At the r²SCAN level, S_Si substitutional defect at the coincidence-site interface of tetragonal-phase WSi2(110) and Ta-terminated WC-structured TaN(0001) (one solute atom per 0.71 nm², matched at 4:9 surface cells, rotated by 0.2°, TaN strained by 3.1% and 2.3%) (remark: not checked against measurements; an idealized interface, with no sites tried inside the TaN) shows a segregation energy at the most stable site, relative to a substitutional site in bulk WSi2 (negative = favorable segregation) of -1.28 eV.

According to r2SCAN on HSE06 geometries, the (Ti_Hf + Sc_Hf) complex in polar orthorhombic HfO2 (No. 29) (charge 0, spin 1/2, about C1 symmetry, nucleus: O with 3 Hf at 2.02 to 2.20 Å, 2.59 Å from the atom with the most spin) (remark: a lower, rearranged state exists; the electron may be partly the host's own) has a nuclear quadrupole coupling constant of ¹⁷O of 1.88 MHz and an atomic spin population (Voronoi partitioning) of 0.086 electrons.

At the rev-vdW-DF2 level, the bond scission step Al(CH3)2Cl* → Al(CH3)2* + Cl* on the Al/Co-terminated (110) facet of CoAl decorated with Al adatoms at 14.3 nm⁻² (0.91 nm² cell) (remark: further bonds break past the saddle) shows a transition-state Al–Cl bond length for the bond being broken of 3.00 Å, an abs(ν_imag) at the TS, rigid slab of 46 cm^-1, a Bader charge on the adsorbate in the transition state (net) of -0.94 e and a ZPE correction to the forward barrier of -0.02 eV.

According to HSE, Pd_Mg in ordered Mg0.75Cd0.25Te (No. 215) (an ordered alloy) has a ZPL (e⁻ capture at q = 0) of 1.50 eV, a structural relaxation energy after a defect of charge 0 captures an electron of 0.23 eV, an average phonon energy for electron capture in charge state 0 of 22 meV, a lower bound on the electron–phonon coupling strength (Huang–Rhys S) for electron capture at defect charge 0 of 10.5, a classical CC-diagram barrier to nonradiative electron trapping by a defect of charge 0 of 1.75 eV and a photoluminescence peak energy for radiative recombination of a conduction-band electron with the defect in charge state 0 of 1.27 eV.

According to GGA-PBEsol, Pt migration by the vacancy mechanism in α-Ti (P63/mmc) (path: the lowest for long-range travel within one plane, on Ti's site, paired with a vacancy of Ti) (remark: a rival form or path lies close; this method missed its lab check) has a migration barrier at a hydrostatic volumetric strain of -1.5% of 0.924 eV, a migration barrier at a hydrostatic volumetric strain of +1.5% of 0.908 eV, a migration energy at -2% biaxial strain in the (001) plane of 0.944 eV, a migration energy at +2% biaxial strain in the (001) plane of 0.848 eV, a minimum hopping barrier among orientations at ε = -1% under uniaxial stress σ ∥ [100] of 0.895 eV and a minimum hopping barrier among orientations at ε = +1% under uniaxial stress σ ∥ [100] of 0.930 eV.

At the harmonic transition-state theory on rev-vdW-DF2 level, the formation of Hf(N(CH3)2)2* and N(CH3)2* from Hf(N(CH3)2)3* on the HfN(100) slab with both Hf and N in the terminating layer (remark: this method missed its lab check on barriers) shows a lg(k_fwd/s⁻¹) at 200 °C of 2.1, a lg(k_fwd/s⁻¹) at 300 °C of 4.1, a lg(k_fwd/s⁻¹) at 400 °C of 5.4 and a log10 of the reverse reaction rate per site in s⁻¹ at unit coverages and 300 °C of 3.9.

According to RPBE, one adsorbed Nb atom on an Ir(111) substrate (unreacted with the surface) (remark: the same calculation in r2SCAN+rVV10 missed its lab check) has an adatom adsorption energy vs. free atom, sign chosen so that positive means bound of 6.58 eV.

According to r²SCAN, an O atom (bonded to 2 In and 1 Ga; 2.98 Å from the defect) at an O vacancy holding one H (charge +1; as H on metal; the missing O was bonded to 3 In and 1 Zn; nearest metals Zn at 1.9 Å, In at 2.1 Å, In at 2.2 Å, In at 2.8 Å and Zn at 3.0 Å) in amorphous indium gallium zinc oxide with an atomic ratio of In:Ga:Zn = 5:1:3 (remark: such values missed their lab check; a learned potential made the glass) has a C_Q (e²qQ/h) of ¹⁷O of 6.05 MHz and an EFG asymmetry parameter η of 0.49.

At the r²SCAN level, Ta_Si at the (112)[1-10] symmetric tilt grain boundary in C11b WSi2 (one solute atom per 0.82 nm²) (remark: not checked against measurements; the solute relaxes over 1 Å off that site) shows a segregation energy at the most stable site, relative to a substitutional site in bulk WSi2 (negative = favorable segregation) of -2.39 eV.

At the r2SCAN molecular dynamics level, one impact of a neutral 50 eV Ar atom on bare Mo(110) surface (incident at 75° from the normal, on a line that passes 1.79 Å from Mo at the top and 1.24 Å from Mo at the top, slab at 0 K, depths below the host's highest atom, negative above it) (remark: one trajectory, not a mean) shows a depth of the projectile at t = 25.9 fs of -3.18 Å, a depth of the projectile at t = 30.1 fs of -3.01 Å, a depth of the projectile at t = 61.4 fs of -1.93 Å, a depth of the projectile at t = 94 fs of -2.10 Å, a depth of the projectile at t = 128 fs of -3.13 Å and a depth of the projectile at t = 161.9 fs of -4.26 Å.

At the PBEsol ΔSCF on r2SCAN+rVV10 geometries level, an N atom (in C4H10N; bonded to 2 C, and to Si of the surface) of reacted Ta(NtBu)(NEt2)3 (split into C12H29N3Ta (on Si) and C4H10N (on Si)) on bare Si(100) slab with p(2×2) dimer buckling (coverage 0.42 per nm²) (remark: its lab check passed, but had no case like this; other products may be lower) shows a N 1s core-level binding energy (CLBE, from the surface's pre-adsorption vacuum level, aligned to one measured peak) of 402.83 eV.

At the RPBE on r2SCAN+rVV10 geometries level, a short-circuited metal-insulator-metal stack (metal: W(110), insulator: wurtzite Ga0.67Sc0.33N(0001)) (8 cation planes thick, ordered alloy with zigzag chains of the rarer cation, bcc W strained to fit the film, single domain) (remark: the same calculation in HSE06 missed its lab check; an interface reacted) shows an electron barrier height for polarization directed away from the interface of 0.99 eV, a Φ_n (P pointing toward the interface) of 1.63 eV, a hole barrier height for polarization directed away from the interface of 2.18 eV and a depth of the valence-band maximum below the electrode Fermi level (P toward the interface) of 1.54 eV.

At the HSE level, Ca_Zr in monoclinic ZrO2 (charge -1, spin 1/2, about C1 symmetry, nucleus: O with 3 Zr at 2.04 to 2.18 Å, 2.75 Å from the atom with the most spin) (remark: this charge is never the stable one) shows a smallest-magnitude principal value of the ¹⁷O hyperfine tensor of 0.08 MHz, a principal component of A(¹⁷O) with the second-largest magnitude of -0.37 MHz, a principal component of A(¹⁷O) with the largest absolute value of -27.4 MHz and a core spin-polarisation contribution to A_iso(¹⁷O) of 7.63 MHz.

According to RPBE//rev-vdW-DF2, the CoH(PF3)4/CoSi(100) adsorption system (Co/Si-terminated, precovered with 14.1 Si atoms nm⁻²) (1.56 nm² cell) (remark: the same calculation in rev-vdW-DF2 missed its lab check on clean surfaces) has an adsorption energy E_ads (negative = bound) of 0.28 eV and an E_ads − E_ads(clean surface), positive if weaker of -0.30 eV.

At the HISS level, substitutional Cl at the O site in a-InGaZnO with In:Ga:Zn = 3:1:1 (at an O site originally bonded to Ga at 1.87 Å, In at 2.18 Å, In at 2.25 Å, In at 2.30 Å) (remark: a learned potential made the glass; not checked against measurements; one site in one model) shows a Fermi level, counted upwards from the conduction band minimum, at which the ion takes two electrons and parts into a neutral O vacancy and a distant ion (charge +1) of 0.06 eV.

According to r²SCAN, the (Ti_Si + P_Si) complex in 4H-SiC (4H polytype, charge 0, C1 symmetry, local vibrational mode: the only one, mostly of atoms other than the defect's P, in a phonon gap) has a kinetic energy fraction of the mode localized on a C neighbor at 1.76 Å from the defect P of 0.63, a fraction of the mode's kinetic energy on a nearby Ti atom of 0.05 and a kinetic energy fraction of the mode localized on a C neighbor at 1.82 Å from the defect P of 0.03.

According to rev-vdW-DF2, the transition state for diffusion of O into the Si/Ti-terminated C54-TiSi2(131) surface (axes a < b < c, the most weakly bound atom of an adsorbed layer of 9.5 O atoms/nm² (7 per cell), with the others left on the surface, between its most stable site up to 2.15 Å deep and that 2.15 to 4.3 Å deep) has a frequency ν of the softer of the two O vibrations perpendicular to the diffusion path, host held fixed of 370 cm^-1 and an upper transverse-mode frequency of oxygen in the rigid-lattice approximation of 685 cm^-1.

According to transition-state theory on rev-vdW-DF2//r2SCAN+rVV10, the reaction N-Zr(C5H5)(NMe2)2* + NH3 + NH3 → N-Zr(C5H5)(NH2)(NMe2)* + HNMe2 + NH3 (co-reactant's ligand exchange; following N-H* + ZrCp(NMe2)3 → N-Zr(C5H5)(NMe2)2* + HNMe2; the grafted Zr is bonded to one NH of the surface) on β-Si3N4(0001) surface with 6.0 NH2/nm² and 6.0 NH/nm² (1.50 nm² cell) (remark: r2SCAN+rVV10 missed its lab check on barriers; the products lie above the transition state) has a log10 of the first-order rate constant in s⁻¹ for barrier crossing from the adsorbed state at 100 °C of 4.0, a log10 of the first-order rate constant in s⁻¹ for barrier crossing from the adsorbed state at 200 °C of 5.6, a log10 of the first-order rate constant in s⁻¹ for barrier crossing from the adsorbed state at 300 °C of 6.6 and a log10 of the first-order rate constant in s⁻¹ for barrier crossing from the adsorbed state at 400 °C of 7.3.

According to LDA, monoclinic (P21/c) HfO2 with Y on 12.5% of the cation sites and compensating vacancies on 3.12% of the O sites (clamped to the polar phase's (001) plane at 0% biaxial strain, in its own lowest orientation, one quasi-random Hf28Y4O62 cell) (remark: not checked against measurements) has a ΔE relative to the polar Pca2_1 film of -14.6 meV per formula unit.

At the r2SCAN + harmonic transition-state theory level, F migration by the interstitial mechanism in Ti2CN (I41/amd) (at rest F takes a site of N and pushes that atom out, in the slowest direction, within the (001) plane) (remark: not checked against measurements; the lowest interstitial has a host atom off its site, which may take a high barrier to reach; in the undisturbed crystal it would dissolve less, bind to vacancies much more strongly and perhaps move faster; most of the impurity would be trapped at vacancies, so a measured diffusivity would be lower; reaching this path from the most stable site may cost more) shows a log₁₀ D (D in m²/s) at 100 °C of -36.0, a log₁₀ D (D in m²/s) at 400 °C of -23.3, a log₁₀ D (D in m²/s) at 800 °C of -17.5, a diffusion E_a (local Arrhenius slope, 400 °C) of 2.10 eV and a log₁₀[D₀/(m² s⁻¹)] at 400 °C of -7.6.

According to HSE, a Ge dangling bond (backed by two O and one Ge) with P in place of the Ge near the interface of GeO2 on Ge(001) (model 2) (1.2 Å into the amorphous GeO2 from interface 1) (remark: one site in one model; the defect moves or rebonds away from this site; its depth differs with its charge; this method missed its lab check) has an isotropic Ge-73 hyperfine coupling constant of the atom with the largest spin density, charge state +1 of -196.5 MHz.

According to HSE, Mo_Zn in zinc oxide (ZnO) (charge +3, spin 1/2, about Cs symmetry) has a spin population summed over all Mo atoms of 0.79 electrons, a spin population summed over all O atoms of 0.18 electrons and a spin population summed over all Zn atoms of 0.03 electrons.

According to r2SCAN+rVV10 on rescaled rev-vdW-DF2 geometries, Zr_Si in IrSi(011) (Si-terminated, top-plane site) (axes b < a < c) (remark: the same calculation in rev-vdW-DF2 missed its lab check on pure metals) has a substitution energy of Zr for Si relative to bulk Zr and bulk Si of -0.28 eV.

At the HSE06 on r2SCAN geometries level, an In atom (bonded to 5 O; 3.01 Å from the defect) at interstitial H (charge -1; as H on metal; nearest metals Zn at 1.7 Å, Zn at 1.8 Å, Zn at 2.8 Å, Zn at 3.0 Å and In at 3.0 Å) in amorphous indium gallium zinc oxide with an atomic ratio of In:Ga:Zn = 1:1:2 (remark: such values missed their lab check, which had only other elements; a learned potential made the glass; usually not the lowest form at this charge) shows a ¹¹⁵In quadrupolar coupling constant C_Q of 312 MHz.

At the HSE level, interstitial H near the interface of SiO2 on 4H-SiC(1-100) (1.8 Å into the amorphous SiO2 from interface 2, bonded to 1 O at charge +1, bonded to 1 C at charge -1) (remark: one site in one model; shallow levels aren't counted; the H stays a proton, with its electrons on the stack's own atoms; its depth differs with its charge) shows an equilibrium charge state for E_F = E_VBM of 4H-SiC of 1 e and a most stable charge state when E_F lies at the CBM of 4H-SiC of -1 e.

At the r2SCAN+rVV10//rev-vdW-DF2 level, Al(CH2CHCH2)I adspecies on the Al termination of Ni2Al3(10-11) (remark: the same calculation in rev-vdW-DF2 missed its lab check; some starts fell apart, so it may be short-lived) shows a ΔE_form (ref. Al(s), CH4(g), HI(g), H2(g)) of 0.24 eV.

According to HSE, Sn_Ga with added H near the a-HfO2/a-InGaZnO4 interface (1.2 Å into the amorphous InGaZnO4 from interface 1) (remark: one site in one model; includes a wider rearrangement of the stack; an unsure charge correction; not checked against measurements) has a DFT reaction energy of passivation against H2 molecules, E_F at mid-gap in amorphous InGaZnO4 (negative values exothermic) of -1.96 eV.

At the HSE level, the (C_O + C_O) complex in ordered Hf0.5Zr0.5O2 (No. 7) (polar orthorhombic phase, Hf and Zr in alternate (001) planes, charge +1, spin 1/2, on the O site with 2 Hf and 2 Zr at a mean 2.19 Å and the O site with 2 Hf and 2 Zr at a mean 2.19 Å, about C1 symmetry, nucleus: C with 1 C at 1.30 Å, 2 Zr at 2.27 to 2.32 Å and 2 Hf at 2.52 to 2.89 Å, part of the defect, 1.3 Å from the atom with the most spin) (remark: this charge is never the stable one) shows a ¹³C Fermi contact term a of -10.1 MHz, an axial component b of the carbon-13 hyperfine tensor (A∥ = a + 2b) of 21.2 MHz, an atomic spin population (Voronoi partitioning) of 0.233 electrons, a s-orbital spin population in the atom's PAW sphere of 0.002 electrons and a local p-channel spin population (PAW-sphere projection) of 0.096 electrons.

At the ωB97M-V/SMD//B3LYP-D4 level, the second transition state in the aqueous cleavage of the Si-O bond of SiF3-OGa(OH)2(H2O) (a cluster model of a silicate of Ga) by water (3 further explicit waters, in pure water, associative path; at this point: H transfer) shows a Wiberg bond index (WBI) for the Si-O bond to the departing group of 0.65, a partial charge on the central Si from IAO population analysis of 2.00 e and a net atomic charge of the leaving O from IAO population analysis of -0.93 e.

According to TASK, an interstitial H atom near the interface of a Si3N4 layer on Si(111) (1.3 Å into the amorphous Si3N4 from interface 2, bonded to 1 N at charge +1, bonded to 1 N at charge -1) (remark: one site in one model; its rebonding leaves an atom further out short of a bond; the H stays a proton, with its electrons on the stack's own atoms; not converged with the cell's size; the same calculation in HSE06 missed its lab check) has an effective U for charge state 0 of 0.11 eV.

According to PBE0-D3(BJ)/SMD//B3LYP-D4, Ge–Ge bond cleavage by water in the Ge cluster model Ge(GeH3)(OH)2-GeH3 in the aqueous phase (6 further explicit waters, in pure water, an alternative to the lowest path found, direct path with no adduct) (remark: this method missed its lab check; ωB97M-V's barriers for Ge and SiGe are far above those from measured etch rates) has a free energy of activation ΔG_act (25 °C, max. rise from reactants or any prior minimum) of 130.2 kJ/mol.

According to HSE06+D3(BJ), interstitially incorporated O close to where an amorphous SiO2 film meets a single layer of MoS2 (0.1 Å into the monolayer MoS2 from interface 1, bonded to 1 S at charge 0, bonded to 1 S at charge -2) (remark: one site in one model; one charge is only metastable; includes a wider rearrangement of the stack; not converged with the cell's size; a charge may be bound only by the small cell; this method missed its lab check) has a vertical -2 → -1 transition level above the valence band maximum of monolayer MoS2 of 2.15 eV, an E_relax after vertical transition (-2 → -1) of 0.23 eV and a mass-weighted structural difference between the equilibrium geometries in charge states -1 and -2 of 2.7 amu^½ Å.